compound, system, method, remark, result
"wurtzite AlN co-doped with 12.5% Mg and 12.5% Zr on the cation sublattice, with the dopants restricted to every other basal plane", "variable-cell relaxation to zero stress, Al₃₆Mg₆Zr₆N₄₈ supercell", r2SCAN+rVV10, -, mean Born effective charge of Al (perpendicular to c) 2.59 e; mean Born effective charge of Al (along c) 2.70 e; mean Born effective charge of Mg (perpendicular to c) 1.87 e; mean Born effective charge of Mg (along c) 1.94 e; mean Born effective charge of Zr (perpendicular to c) 3.90 e; mean Born effective charge of Zr (along c) 4.14 e
beta-Si₃N₄, "Cr_Si defect, charge +1, spin 1/2, about Cs symmetry, nucleus: Si with 4 N at 1.72 to 1.76 Å, 3.11 Å from the atom with the most spin, mean of 2 alike", DD-PBE0 on HSE06 geometries, the isotropic part lacks core polarization, isotropic ²⁹Si hyperfine coupling a -2.99 MHz; axial ²⁹Si hyperfine coupling b (A∥ = a + 2b) -0.64 MHz
gas-phase reaction SnFCl3 → SnCl3 + F, -, PBE0-D3(BJ), -, Sn-F distance to the leaving ligand in the reactant 1.894 Å; total Wiberg-Mayer bond order to the leaving ligand 0.61; relaxed force constant of the bond that breaks 410 N/m; Bader charge on the leaving ligand in the reactant -0.70 e; electronic dissociation energy to unrelaxed fragments 447 kJ/mol
"a-Si₃N₄ (4.3 NH₂/nm², 4.3 NH/nm²) vs. a-SiO₂ (4.1 OH/nm²)", "initial uptake of MoCl5 with no inhibitor, precursor supplied at 10 Pa", transition-state theory on r2SCAN+rVV10 (no better than guessing on published processes), "this method missed its lab check on sticking probabilities; first steps on ideal surfaces, not a film's selectivity; one patch of a glass that a learned potential made; the slab has a lower form; this approach missed its lab check on selectivity; uptake on Si3N4 may be too high; uptake on SiO2 may be too low", log10 of the uptake rate on Si3N4 over that on SiO2 (250 °C) 1.0; log10 of the uptake rate on Si3N4 over that on SiO2 (400 °C) 1.7; log10 of the uptake rate on Si3N4 over that on SiO2 (550 °C) 1.7
the reaction NH* + O* → OH* + N* on W(110), -, RPBE//rev-vdW-DF2, -, activation barrier from the separately adsorbed reactants 1.66 eV
bcc Mo(110) / 4 atomic planes of bcc Ta(110) / bcc W(110) junction, "bottom-to-top order, ≤2.7% strain, close-packed directions aligned", PBEsol + Landauer transport, the same calculation in r2SCAN missed its lab check on sharp joins of pure metals; an idealized interface, specific resistance 1.25 fΩ m²; mean electron reflection probability (incident from the lower Mo) 61.9 %; mean electron reflection probability (incident from the upper W) 49.4 %; Landauer conductance per area 0.4448 ×10¹⁵ S/m²
m-HfO₂, "Sn_Hf-Hᵢ complex, defect charge +1, C1 point symmetry", PBEsol at r2SCAN's lattice, -, bond length H-O (at the defect) 0.996 Å; distance H···O (to the nearest acceptor that the defect's H faces) 1.925 Å
"fluorinated α-Al2O3(1-102), with 8.2 terminal F and 8.2 bridging F per nm²", surface F atom (bonded to 3 Al; 1.5 Å below the surface's top heavy atom; one of 10 alike), HSE06 ΔSCF on r2SCAN+rVV10 geometries, "its lab check passed, but had no case like this; the surface is metastable, as it has a lower form", "core-level F 1s binding energy (from the vacuum level, calibrated to one measured line) 696.43 eV"